Computed values

| Compound | Symmetry | Functional | Result |
|---|---|---|---|
| Ca2Pd2Au | Immm, #71 | r²SCAN | mean Bader charge on calcium atoms 1.39 e; mean Bader charge on palladium atoms -0.92 e; mean Bader charge on gold atoms -0.93 e |
| CsLiIn2I8 | P-3, #147 | r2SCAN+rVV10 | cesium electric field gradient (Vzz) 0.03 ×10²¹ V/m²; quadrupole asymmetry parameter for cesium 0.00; unsigned quadrupole coupling constant (QCC) of Cs 0.0025 MHz; frequency of the uppermost Cs NQR line 0.0005 MHz; lithium electric field gradient (Vzz) 0.00 ×10²¹ V/m²; indium electric field gradient (Vzz) -0.32 ×10²¹ V/m² |
| FeRuSb6 | C2/m, #12 | r2SCAN+rVV10 | Fe 3d electron count per atom (filled states) 6.7; DOS-weighted average of E − EF over occupied Fe 3d states -2.47 eV; Ru 4d electron count per atom (filled states) 7.6; DOS-weighted average of E − EF over occupied Ru 4d states -2.00 eV; Sb 5s electron count per atom (filled states) 1.7; DOS-weighted average of E − EF over occupied Sb 5s states -9.11 eV |
| Ca2ScO3 | Immm | r²SCAN | unsigned quadrupole coupling constant (QCC) of Sc 14.4 MHz; frequency of the uppermost Sc NQR line 3.06 MHz |